Simulation summary

α-CrCdO<sub>4</sub> | r²SCAN | net moment 0.00 μB per atom
ScO<sub>2</sub>H<sub>2</sub>Br [P-3m1, No. 164] | r2SCAN+rVV10 | energy of formation -2.03 eV per atom